the surface reaction H2O* + Cl* → HCl* + OH* on the Al-terminated Al3Ta(110) surface was studied in r2SCAN+rVV10//rev-vdW-DF2 (remark: the same calculation in rev-vdW-DF2 missed its lab check; a lower minimum lies just before the saddle), where its activation barrier with respect to the separately adsorbed reactants equals 0.56 eV.

A C atom (bonded to H and 2 O) of intact adsorbed HCOOH on amorphous Al2O3 with 7.2 F atoms/nm² (θ = 0.90 nm⁻²) was studied in r2SCAN ΔSCF on r2SCAN+rVV10 geometries (remark: not checked against measurements; one small patch, and a learned potential made the glass; the surface is metastable, as it has a lower form; less sure, as electrons probably drifted into a level that the hole pulls down), where its C 1s XPS chemical shift with respect to C bound to H and 2 O in gas-phase HCOOH equals 1.01 eV and its final-state (screening) part of the C 1s shift (relative to C bonded to H and 2 O in gaseous HCOOH) equals -1.54 eV.

The cation-centered coherent twin boundary (CTB) on (111) in TiN (#225) was studied in r2SCAN meta-GGA (remark: not checked against measurements), where its fault energy per unit area equals 437 mJ/m².

4H-SiC (P63mc) with Sb on 2.78% of the C sites (1.3×10²¹ cm⁻³) (periodic array of neutral dopants, site beside 4 Si (hexagonal), at the undoped r2SCAN lattice, site symmetry 3m, no spin-orbit coupling) was studied in HSE06 on r2SCAN geometries (remark: not checked against measurements; another form is close in energy, and other methods may prefer it; the valence band edge is ill-defined), where its calculated mean energy of the Sb p level in the gap (above the valence band edge) equals 0.52 eV, its calculated bottom of the Sb p level in the gap (above the valence band edge) equals 0.42 eV, its calculated top of the Sb p level in the gap (above the valence band edge) equals 0.67 eV, its occupancy of the Sb p level in the band gap equals 100 % and its share on Sb of the Sb p level in the gap equals 34 %.

Within DFT (PBEsol), H interstitial solute at the (011) TB in MnP-type NiSi (1 solute atom per 0.66 nm²) (remark: not checked against measurements) is found to have a most negative segregation energy from an interstitial site in bulk NiSi (negative if segregation is favoured) of -0.11 eV.

An O atom (bonded to 2 In, 1 Ga and 1 Zn; 3.92 Å from the defect) at interstitial H (charge -1; as a hydroxyl; nearest metals Ga at 2.2 Å, Ga at 2.3 Å, Ga at 2.6 Å, Zn at 2.7 Å and Ga at 2.8 Å) in a-InGaZnO4 (cooling rate 270 K/ps) was studied in HSE06 on r2SCAN geometries (remark: such values missed their lab check; a learned potential made the glass; metals trap two of the electrons, and in HSE06 such forms are almost never as stable as charge +1; includes a lasting rearrangement of the glass), where its nuclear quadrupole coupling constant C_Q of ¹⁷O equals -2.02 MHz.

the gas-phase dissociative electron attachment e⁻ + BH2(OiPr) → BH2 + OiPr⁻ was studied in PBE0-D3(BJ)//ωB97X-D3(BJ) (remark: not checked against measurements), where its thermodynamic threshold (T = 0 K) equals 4.25 eV.

Within rev-vdW-DF2, Nb2F5 (Im-3m) (remark: has imaginary modes; open d shells are described poorly without a U) is found to have a closest F–F separation of 2.894 Å, a shortest F-Nb interatomic distance of 2.070 Å and a closest Nb–Nb separation of 2.797 Å.

a free-standing (100) slab of polar orthorhombic (Pca21) HfO2 with 6 cation layers (polar direction c, at the film's own equilibrium in-plane lattice, areas of the bulk-truncated cell, no surface passivation) was studied in PBEsol on r2SCAN+rVV10 geometries (remark: not checked against measurements; the film left that phase as it relaxed, and what it became depends on the search), where its slab energy in excess of the bulk crystal divided by the total area of both surfaces equals 1.180 J/m2, its ΔE vs. bulk monoclinic (P21/c) equals 370.0 meV per cation and its absolute value of the vacuum-level discontinuity across the film equals 0.00 eV.

V_Al-V_Ti divacancy in Al3Ti (#139) (Strukturbericht D0_22) was studied in PBEsol + transition-state theory with r2SCAN vibrations (remark: the same calculation in r2SCAN missed its lab check on diffusion in compounds), where its log10 D_defect (cm²/s) at 300 °C, in-plane (⊥ c) equals -13.6.

C2H4(a) → CH2CH(a) + H(a) on the Si-terminated (110) face of Mo3Si was studied in RPBE//rev-vdW-DF2, where its E_a from the adsorbed reactant equals 0.78 eV and its transition-state energy relative to the gas-phase reactant equals 0.63 eV.

Within CCSD(T)//ωB97X-D3(BJ), the gas-phase dissociative ionization e⁻ + SnMe(OH)2 → SnMe(OH) + OH⁺ + 2 e⁻ (remark: not checked against measurements) is found to have a thermodynamic threshold (T = 0 K) of 15.34 eV.

An O atom (bonded to 1 In and 3 Zn; 2.67 Å from the defect) at an O vacancy holding one H (charge +1; as H on metal; the missing O was bonded to 2 In and 2 Zn; nearest metals In at 1.9 Å, Zn at 1.9 Å, In at 2.4 Å, Zn at 2.4 Å and Zn at 3.7 Å) in a-InGaZnO (In:Ga:Zn = 2:1:3) was studied in LAK on r2SCAN geometries (remark: such values missed their lab check; a learned potential made the glass), where its nuclear quadrupole coupling constant C_Q of ¹⁷O equals -1.67 MHz.

The coherent (111) twin boundary in CdTe (#216) (periodic rotation twins 35 Å apart, stretched 3% perpendicular to the twin plane, work against the corresponding constant stress counted) was studied in r2SCAN meta-GGA (remark: not checked against measurements), where its calculated bandgap of the fault-free crystal equals 1.021 eV.

Cu-terminated θ-CuAl2(001) with a flat, clean surface (primitive 2D unit cell of the surface) was studied in r2SCAN + Boltzmann transport (remark: this method missed its lab check on pure metals), where its 1 - p (0 for a specular surface) equals 0.192, its thickness-normalised excess resistivity Δρ·d for one surface of a thick film equals 3.83 μΩ cm nm, its degree of diffuse electron scattering 1 - p without relaxation (0 when purely specular) equals 0.184 and its thickness-normalized surface resistivity contribution, Δρ·t per surface, thick film, hypothetical perfectly diffuse surface equals 19.90 μΩ cm nm.

Within PBEsol + Boltzmann transport with a constant mean free path, Zr5AgSb3 (P63/mcm) (r2SCAN structure) (remark: the same calculation in r2SCAN missed its lab check; so anisotropic that a polycrystal's value can lie far from the mean) is found to have an ordinary Hall coefficient R_0 at 295 K in a weak field parallel to a (negative for electron-like carriers) of -2.50 ×10⁻¹⁰ m³/C, a normal Hall coefficient at 295 K in a weak magnetic field parallel to c (negative for n-type conduction) of -22.5 ×10⁻¹⁰ m³/C and an orientation-averaged normal Hall coefficient at 295 K (low field, negative for n-type conduction) of -9.16 ×10⁻¹⁰ m³/C.

Within B3LYP-D4/C-PCM, the third transition state in the aqueous cleavage of the Si-O bond of SiF3-OSiH3 (a cluster model of SiO2) by HO2⁻ (keeping its O-O bond) (3 further explicit waters, etchant at 1 mol/L, associative path; at this point: 3 H transfers) is found to have a silicon–oxygen separation along the bond to the leaving group of 1.752 Å and an imaginary frequency (absolute value) of 730 cm^-1.

The band of the Zn-S stretch of SH bonded to Zn (2 modes per cell) on one-third dissociated H2S monolayer on zinc-blende ZnS(110) (one molecule per surface Zn, fragments SH and H) (1.2 nm² surface cell) was studied in DFT (PBEsol) (remark: not checked against measurements; rough, from few k-points), where its in-plane infrared intensity I_x + I_y per cell equals 76 km/mol.

Within r2SCAN + spin-orbit coupling, La5Ni6In11 (#65) (r²SCAN geometry, c < a < b setting) is found to have an average Fermi velocity of 3.55 ×10⁵ m/s.

Within r2SCAN+rVV10//rev-vdW-DF2, the reaction of adsorbed TiF4 with adsorbed AlI2 to give adsorbed AlFI2 and adsorbed TiF3 on Al-terminated γ-TiAl(110) (remark: this method puts whole depositions too far uphill; the energy of spin polarization is rev-vdW-DF2's; the slab's lower magnetic state isn't used) is found to have a reaction energy with each species adsorbed separately of 0.60 eV.

Within DFT (PBEsol), Al-Lu divacancy in Al2Lu (Fd-3m) (remark: the same calculation in r2SCAN missed its lab check on diffusion in compounds) is found to have a migration energy of 0.70 eV and a diffusion activation energy Q, E_f + E_m, stoichiometric composition at 300 °C of 4.10 eV.

O on C's site next to interstitial O in 4H-SiC (P63mc) (4H polytype, charge +2, Cs symmetry, local vibrational mode: the 2nd highest of 2, in a phonon gap) was studied in RPBE at r2SCAN's lattice (remark: its lab check passed, but had no case like this), where its harmonic frequency ω equals 637 cm^-1.

Within HSE06 hybrid DFT, substitutional N on the O site in amorphous In-Ga-O (In:Ga = 1:2) (on a fourfold-coordinated O site with Ga neighbors at 1.88, 1.94, 2.03 and 2.07 Å in the defect-free host) (remark: a learned potential made the glass; not checked against measurements, and a related check on crystals missed; one site in one model) is found to have a reaction energy ΔE for V_O (charge 0) + ½N2 → filled site (charge -1) with E_F at the conduction band minimum (negative if favourable) of 0.31 eV and a reaction energy ΔE for V_O (charge +2) + ½N2 → filled site (charge -1) with E_F at the conduction band minimum (negative if favourable) of 0.00 eV.

Cl at an interstitial site in amorphous In-Ga oxide (In:Ga = 3:1 at. ratio) (E_F at the CBM, referenced to ½Cl2) was studied in HISS (remark: a learned potential made the glass; not checked against measurements), where its site-to-site standard deviation of the formation energy in charge state -1 equals 0.42 eV.

Within optB88-vdW on rev-vdW-DF2 geometries, an ordered monolayer of the sulfonic acid C6H6O3S (R-SO3H → RSO3* + ½ H2, R = phenyl) on clean Cu(111) single-crystal surface (remark: not checked against measurements; a small difference, which magnifies errors) is found to have a reaction energy ΔE_r per molecule inserted into the monolayer (from 3.64 to 4.55 molecules/nm², negative if downhill) of -2.0 eV and a reaction energy ΔE_r per molecule inserted into the monolayer (from 4.55 to 5.21 molecules/nm², negative if downhill) of 2.7 eV.

Within r2SCAN meta-GGA, an As atom occupying a N lattice site complexed with a native Ga interstitial (As_N–Ga_i) in wurtzite GaN (#186) (defect charge of +3) (remark: such values missed their lab check, which had only other elements) is found to have a Ga 2p binding-energy shift from the defect-free crystal in the initial-state approximation (average of 2 atoms 3.6 Å from the defect center) of 1.54 eV.

an O vacancy near the interface of SiO2 on Si(111) (1.0 Å into the amorphous SiO2 from interface 2, at a site bonded to 2 Si) was studied in HSE06 hybrid DFT (remark: one site in one model; one charge is only metastable; not converged with the cell's size; this method missed its lab check; includes rebonding), where its mass-weighted distortion ΔQ (+2/0) equals 15.4 amu^½ Å.

The reaction Ru(tmm)(CO)3 → C7H5O3Ru* + H* (by C-H scission; Ru(tmm)(CO)3 = tricarbonyl(trimethylenemethane)ruthenium) at a full inhibitor layer of aniline (bound by aniline → C6H6N* + ½ H2; 2.0 per nm²) on bare W(110) (1.48 nm² cell, gas at 10 Pa) was studied in transition-state theory on optB88-vdW//r2SCAN+rVV10 (remark: not checked against measurements; no path to this product was searched; with estimated vibrations), where its log10(k_−1/s⁻¹) for the reverse step at 250 °C equals 4.9.

Pt at a substitutional site (Pt_Si) in diamond cubic Si (#227) (minimum-energy configuration at every charge state) was studied in DD-r2SCAN, where its trace of the relaxation volume tensor for q = +2, E_F at the VBM equals -0.8 Å3, its defect relaxation volume in charge state +2 at E_F = E_CBM equals -6.2 Å3, its strain derivative of the defect formation energy, dE_f/dε, for biaxial tension in the (001) plane, q = +2, E_F at the VBM equals 6 meV/% and its strain coefficient of the formation energy for uniaxial stress along [110], tension positive, charge state q = +2, E_F = VBM equals 3 meV/%.

Vacancy-assisted Ru migration in Ti2CN (#141) (atomically ordered alloy, impurity substituting for titanium and paired with a vacant titanium site) was studied in r2SCAN meta-GGA, where its Q_Bader(Ru), lowest-energy state equals 0.85 e, its local magnetic moment on Ru in the most stable configuration equals 0.0 μB, its defect-induced volume change upon relaxation, lowest-energy state equals -1.9 Å3, its d_min(Ru-C) in the lowest-energy configuration equals 2.07 Å and its d_min(Ru-N) in the lowest-energy configuration equals 2.13 Å.

An added F atom (bonded to 1 C at 1.39 Å; 0.5 Å into the amorphous SiO2 from the interface at the Si face (0001) of 4H-SiC) at a C dangling bond (backed by three C, a C on a Si site of the top layer) with added F (charge 0; 0.2 Å into the 4H-SiC from the interface at the Si face (0001) of 4H-SiC) in a stack of SiO2 on the polar planes of SiC (4H polytype, model 4) was studied in HSE06 ΔSCF (remark: atoms' shifts narrowly missed their lab check; one small model of the interface), where its binding energy of the fluorine 1s core level from the top of the 4H-SiC valence band, calibrated using one experimental line equals 684.02 eV.

Within r2SCAN-D4//ωB97X-D3(BJ), the gas-phase dissociative ionization e⁻ + MgCl(SMe) → MgCl⁺ + SMe + 2 e⁻ (remark: not checked against measurements) is found to have a thermodynamic threshold (T = 0 K) of 10.80 eV.